DFT results

Calculations on the neutral V_Rh defect in PtCo2Rh [P4/mmm] (32-atom cell, from the pure elements) with r2SCAN+rVV10 (remark: doubtful: it includes the strain energy of another functional's geometry) yield a defect formation energy of 1.95 eV.

With PET-OMat-S (machine-learned potential), we obtain for the neutral V_Sn defect in Sn2Zn [Fm-3m] (24-atom cell, Sn-rich) a defect formation energy of 0.45 eV.

Calculations on the neutral Mo_Fe defect (site 2 of 4) in Fe8RuMo3 [P3m1] (36-atom cell, from the pure elements) with MACE-MPA-0 (machine-learned potential) yield a defect formation energy of 0.45 eV.

Calculations on a neutral Cu interstitial in La3Si2N3O4 [I-4m2] (60-atom cell, from the pure elements) with r²SCAN yield a defect formation energy of 5.42 eV.

With HSE, we obtain for a neutral Au-on-Zr antisite in Heusler ZrAu2In [Fm-3m] (32-atom cell, from the pure elements) (remark: doubtful: it includes the strain energy of another functional's geometry) a defect formation energy of 2.08 eV.

With GGA-PBEsol, we obtain for the neutral V_C defect in Sn2Ge3C [Cm] (30-atom cell, from the pure elements) a defect formation energy of -1.95 eV.

Calculations on the neutral V_Sc defect in Co2Sc2Si [C2/m] (35-atom cell, from the pure elements) with HSE (remark: doubtful: it includes the strain energy of another functional's geometry) yield a defect formation energy of 3.08 eV.

With DFT-LDA, we obtain for a neutral Si vacancy in MoGeSi [P4/nmm] (24-atom cell, from the pure elements) (remark: doubtful: it includes the strain energy of another functional's geometry) a defect formation energy of 2.94 eV.

Calculations on the neutral V_Pd defect in InPdTi2 [P4/mmm] (32-atom cell, from the pure elements) with r2SCAN+SOC yield a defect formation energy of 2.62 eV.

With PET-MAD-S 1.6 (machine-learned potential), we obtain for the neutral V_Ge defect (next to 6 Pd, 2 Ti and 1 W) in Pd3WTi2Ge3 [Amm2] (36-atom cell, from the pure elements) a defect formation energy of 1.53 eV.

Calculations on the neutral V_Ti defect (11-fold site) in CoTi6S2 [P31m] (27-atom cell, from the pure elements) with SOGGA (remark: doubtful: it includes the strain energy of another functional's geometry) yield a defect formation energy of 2.34 eV.

Calculations on the neutral V_Sn defect (site 5 of 5) in Sn5C3Ge2 [P3m1] (30-atom cell, from the pure elements) with optB88-vdW (remark: doubtful: it includes the strain energy of another functional's geometry) yield a defect formation energy of -1.29 eV.